Calculated properties

CdBeSe2 (space group I-42d); hybrid DFT (HSE06); calculated smallest direct gap: 2.845 eV; shear modulus (Hill average): 30.90 GPa; Young's modulus (Hill average): 79.83 GPa; elastic constant C11: 97.82 GPa; elastic constant C12: 51.34 GPa; elastic constant C13: 49.88 GPa
Ge6SSeTe4 (space group P-3m1); DFT-LDA; calculated smallest direct gap: 0.345 eV
Al3Sr3Si2SbO14 (space group P321), +1.5% (0001) biaxial strain; hybrid DFT (HSE06); calculated smallest direct gap: 5.932 eV; energy relative to the unstrained cell: 3.214 meV/atom; mean in-plane stress, positive in tension: 2.681 GPa
Sb2S3 (space group R-3c); HSEsol; calculated smallest direct gap: 1.832 eV; median energy of the optical transitions: 4.441 eV [observed: Sb2S3 (Pnma): smallest direct gap 1.72 eV (single crystal, direct, optical absorption)]